{"compound": "initially clean Al(111) surface with H at a coverage of 1.2 × 10¹⁴ cm⁻²", "system": "recoil ejection of AlH from the surface, kick along the outward normal to the group AlH as a whole, which has 9 Al-Al and 2 H-Al bonds to the surface and whose Al lies 0.86 Å below the highest atom, 0.83 nm² cell at 0 K", "method": "DFT-r2SCAN", "remark": "this method missed its lab check on differences between elements' cohesive energies", "energy cost of removing a neutral AlH group with both fragment and surface held rigid [eV]": 3.54}
{"compound": "free-OH-terminated a-SiO2, reconstructed, then dosed with HF at 5.5 nm⁻²", "system": "recoil ejection of H from the surface, kick along the outward normal to the H atom and not to its ligands, which has 1 H-F bond to the surface or its ligands and lies 2.42 Å below the highest atom, 1.45 nm² cell at 0 K", "method": "RPBE on r2SCAN geometries", "remark": "not checked against measurements; a learned potential made the glass", "neutral H removal energy at frozen geometry [eV]": 5.64}
{"compound": "reconstructed clean monoclinic HfO2(001) in which each replaced O then gave way to 2 Br, at 2.8 per nm²", "system": "recoil ejection of HfBr2 from the surface, outward-normal kick to the whole HfBr2 group incl. shared ligands, 3 Hf-O and 2 Br-Hf bonds to the surface, Hf 2.47 Å below the highest atom, 1.06 nm² cell, 0 K", "method": "HSE06 on r2SCAN geometries", "remark": "not checked against measurements; may be of another electronic state than r2SCAN's", "energy cost of removing a neutral HfBr2 group with both fragment and surface held rigid [eV]": 14.61}
{"compound": "initially clean Mo(110) surface with F at a coverage of 4.8 × 10¹⁴ cm⁻²", "system": "recoil ejection of F from the surface, outward normal impulse on an outermost fluorine atom bound to the surface via 3 molybdenum neighbors, 0.84 nm² simulation cell at 0 K", "method": "DFT-r2SCAN", "remark": "this method missed its lab check on differences between elements' cohesive energies", "neutral F removal energy at frozen geometry [eV]": 5.31}
{"compound": "β-Si3N4(0001) with 6.0 NH2 and 6.0 NH per nm²", "system": "recoil ejection of N from the surface, kick along the outward normal to the N atom, which has 3 N-Si bonds to the surface and lies 2.10 Å below the highest atom, 1.50 nm² cell at 0 K", "method": "RPBE on r2SCAN geometries", "remark": "not checked against measurements", "neutral N removal energy at frozen geometry [eV]": 10.81}
{"compound": "fluorinated α-Al2O3(0001), with 5.1 terminal F and 5.1 bridging F per nm²", "system": "recoil ejection of O from the surface, kick along the outward normal to the O atom, which has 3 O-Al bonds to the surface and lies 2.37 Å below the highest atom, 1.37 nm² cell at 0 K", "method": "DFT-r2SCAN", "remark": "not checked against measurements", "neutral O removal energy at frozen geometry [eV]": 10.07}
{"compound": "pristine TiN(100) after an uptake of 5.6 O atoms nm⁻²", "system": "recoil ejection of TiO2 from the surface, outward-normal kick to the whole TiO2 group incl. shared ligands, 2 Ti-N and 2 O-Ti bonds to the surface, Ti 1.04 Å below the highest atom, 0.71 nm² cell, 0 K", "method": "DFT-r2SCAN", "remark": "not checked against measurements", "energy cost of removing a neutral TiO2 group with both fragment and surface held rigid [eV]": 11.85}